Calculated properties

rev-vdW-DF2 gives the reaction Cu(dmap)2* → Cu(dmap)* + dmap* on Al-terminated θ-CuAl2(001) precovered with 21.9 Cu per nm² (1.83 nm² cell, dmap: 1-dimethylamino-2-propoxide) (remark: this method missed its lab check on clean surfaces' barriers; the surface itself rearranges; a bond is so stretched that an adsorbate may be little more than its pieces; the layer has a lower arrangement that the search missed; the saddle has no imaginary mode on a rigid slab; the layer rearranges into a lower form than its reference; the layer is metastable) an activation barrier from the adsorbed reactant of 0.30 eV.
RPBE//rev-vdW-DF2 gives the surface reaction CoH(PF₃)₄(ad) → CoH(PF₃)₃(ad) + PF₃(ad) on Si-terminated CoSi₂(111) after deposition of 16.1 Si atoms/nm² (1.49 nm² cell) (remark: the barrier may be too high, as the path starts above the reactants' lowest state; the saddle is mainly another motion than the bond's breaking; the reactant is unbound in this method, so this means little) an activation barrier from the adsorbed reactant of 1.61 eV.
RPBE//rev-vdW-DF2 predicts that the H₂O* → OH* + H* step on the (111) facet of Rh precovered with 1.3 hfac per nm² (1.57 nm² cell, hfac: hexafluoroacetylacetonate) has an activation barrier from the adsorbed reactant of 1.43 eV and a reverse activation barrier from the separately adsorbed products of 0.87 eV.
RPBE//rev-vdW-DF2 predicts that bond cleavage in HCOOH* to yield CHOH* and O* on Ir(111) with an acetylacetonate adlayer of 1.9 ligands nm⁻² (1.61 nm² cell, acac: acetylacetonate) has an activation barrier from the adsorbed reactant of 1.09 eV and a reverse activation barrier from the separately adsorbed products of 0.78 eV.
rev-vdW-DF2 predicts that the reaction Al(Me-amd)(CH3)* → Al(CH3)* + Me-amd* on Al-terminated Ni2Al3(10-11) (Me-amd: N,N'-dimethylacetamidinate) (remark: this method missed its lab check) has an activation barrier from the adsorbed reactant of 0.79 eV.
RPBE//rev-vdW-DF2 predicts that Al(N(CH₃)₂)3* -> Al(N(CH₃)₂)2* + N(CH₃)₂* on Al/Ni-terminated NiAl(110) with 3.0×10¹⁴ CH₂CHCH₂ cm⁻² preadsorbed (1.64 nm² cell) (remark: the layer rearranges into a higher form than its reference, and a lower one may exist; the reactant is unbound in this method, so this means little) has an activation barrier from the adsorbed reactant of 0.95 eV.
optB88-vdW//rev-vdW-DF2 gives the reaction SiH3CH3* → SiH2CH3* + H* on Si-terminated tetragonal MoSi2(112) precovered with 4.0 N(CH3)2 per nm² (1.24 nm² cell) (remark: the same calculation in rev-vdW-DF2 missed its lab check on clean surfaces' barriers; the barrier may be too high, as the path starts above the reactants' lowest state; the saddle has no imaginary mode on a rigid slab; the barrier may be too low, as DFT didn't follow the whole path) an activation barrier from the adsorbed reactant of 1.12 eV, a reverse activation barrier from the separately adsorbed products of 1.47 eV and an energy of the transition state relative to the gas-phase reactant of 0.72 eV.
RPBE//rev-vdW-DF2 predicts that the reaction Mo((CH3)3CN)2Cl2* → Mo((CH3)3CN)2Cl* + Cl* on Mo(110) precovered with 3.4 C2H5 per nm² (1.75 nm² cell) (remark: it may split as it lands; the saddle has no imaginary mode on a rigid slab) has an activation barrier from the adsorbed reactant of 0.03 eV.
rev-vdW-DF2 predicts that the elementary step CH₃CH₂CH₃* + * → CH₃CHCH₃* + H* on W(110) (remark: this method missed its lab check) has an activation barrier from the adsorbed reactant of 0.61 eV and an energy of the transition state relative to the gas-phase reactant of 0.23 eV.
RPBE//rev-vdW-DF2 gives the reaction SiCl3OH* → SiCl3* + OH* on Si-terminated Mo3Si(110) precovered with 11.8 O per nm² (1.35 nm² cell) (remark: the surface itself rearranges; it may split as it lands; the layer has a lower arrangement that the search missed; only an estimate, as no saddle converged; the reactant is unbound in this method, so this means little) an activation barrier from the adsorbed reactant of 2.24 eV.
rev-vdW-DF2 gives the elementary step Hf(NH₂)Br₄* → HfBr₄* + NH₂* on HfN(100) with mixed Hf/N termination (remark: this method missed its lab check) an activation barrier from the adsorbed reactant of 1.05 eV.
optB88-vdW//rev-vdW-DF2 gives the elementary step CH₂CH(CH₂)O* + * → CH₂CHCH₂* + O* on Pt(111) (remark: the same calculation in rev-vdW-DF2 missed its lab check) an activation barrier from the adsorbed reactant of 1.13 eV.
rev-vdW-DF2 predicts that SiHCl₃* dissociation to SiHCl₂* and Cl* on the Ni/Si-terminated NiSi(111) surface at a preadsorbed PF₃ coverage of 2.6 nm⁻² (1.16 nm² cell) (remark: this method missed its lab check on clean surfaces' barriers; the layer rearranges into a higher form than its reference, and a lower one may exist; the saddle is mainly another motion than the bond's breaking) has an activation barrier from the adsorbed reactant of 0.66 eV, a reverse activation barrier from the separately adsorbed products of 2.03 eV and an energy of the transition state relative to the gas-phase reactant of 0.30 eV.
RPBE//rev-vdW-DF2 gives the reaction AlH2(N(CH3)2)* → AlH(N(CH3)2)* + H* on Al-terminated D023-ZrAl3(110) an activation barrier from the adsorbed reactant of 0.27 eV and an energy of the transition state relative to the gas-phase reactant of -1.38 eV.
rev-vdW-DF2 predicts that Cl transfer to the surface (SiHCl₃* → SiHCl₂* + Cl*) on the Si-terminated TaSi₂(101̄2) slab with a preadsorbed Ta layer of 17.7 atoms nm⁻² (1.53 nm² cell) (remark: this method missed its lab check on clean surfaces' barriers; an adsorbed state may be short-lived; it may split as it lands; the layer has a lower arrangement that the search missed; the saddle is mainly another motion than the bond's breaking; further bonds break past the saddle) has an activation barrier from the adsorbed reactant of 0.03 eV.
RPBE//rev-vdW-DF2 gives the decomposition of chemisorbed or physisorbed CHCCHC to surface-bound CCHCC and H on Al/Ru-terminated RuAl(110) an activation barrier from the adsorbed reactant of 0.85 eV.
rev-vdW-DF2 gives the reaction AlH3(N(CH3)3)* → AlH2(N(CH3)3)* + H* on Al-terminated γ-TiAl(110) precovered with 3.7 N(CH3)2 per nm² (1.37 nm² cell) (remark: this method missed its lab check on clean surfaces' barriers; the layer rearranges into a higher form than its reference, and a lower one may exist; an adsorbed state may be short-lived) an activation barrier from the adsorbed reactant of 0.03 eV.
RPBE//rev-vdW-DF2 gives the reaction Ru(Me-amd)2(CO)2* → Ru(Me-amd)(CO)2* + Me-amd* on Ru(10-15) precovered with 11.8 H per nm² (1.69 nm² cell, Me-amd: N,N'-dimethylacetamidinate) (remark: an adsorbed state may be short-lived; the barrier may be far too high, as the path may not begin at the reactant's lowest pose; the saddle has no imaginary mode on a rigid slab) an activation barrier from the adsorbed reactant of 0.40 eV.
rev-vdW-DF2 predicts that the dissociation of adsorbed TiF₃ into adsorbed TiF₂ and F on Si/Ti-terminated C54 TiSi₂(131) (a < b < c setting) (remark: this method missed its lab check) has an activation barrier from the adsorbed reactant of 1.04 eV.
r2SCAN+rVV10//rev-vdW-DF2 predicts that the reaction Al(CH3CH(CH2)CH3)2* → Al(CH3CH(CH2)CH3)* + CH3CH(CH2)CH3* on Al/Cu-terminated η2-CuAl(001) (axes b < c < a) (remark: the same calculation in rev-vdW-DF2 missed its lab check) has an activation barrier from the adsorbed reactant of 0.38 eV.
RPBE//rev-vdW-DF2 predicts that the reaction Al(acac)(CH3)2* → Al(CH3)2* + acac* on Co(0001) (acac: acetylacetonate) (remark: a lower path, on which other bonds change too, may exist; only an estimate, as no saddle converged; further bonds break past the saddle; the reactant is unbound in this method, so this means little) has an activation barrier from the adsorbed reactant of 1.55 eV.
optB88-vdW//rev-vdW-DF2 gives the reaction SiH3N(CH3)2* → SiH2N(CH3)2* + H* on Si-terminated PtSi(011) (axes b < a < c) precovered with 3.8 CH2CHCH2 per nm² (1.58 nm² cell) (remark: the same calculation in rev-vdW-DF2 missed its lab check on clean surfaces' barriers) an activation barrier from the adsorbed reactant of 0.43 eV.
rev-vdW-DF2 gives bond scission in HCHO* yielding HCO* + H* on Si-terminated HfSi(210) (axes chosen so that b < c < a) (remark: this method missed its lab check) an activation barrier from the adsorbed reactant of 0.77 eV and an energy of the transition state relative to the gas-phase reactant of -1.14 eV.